Computed values

formula	system	theory	remark	equilibrium charge state over the entire bandgap of amorphous InGaZnO4 [e]
defect complex of Sn_Ga and H near the interface of amorphous SiO2 on amorphous InGaZnO4	6.3 angstroms inside the InGaZnO4 (amorphous) from interface 1	DFT-HSE06	one site in one model; shallow levels aren't counted	2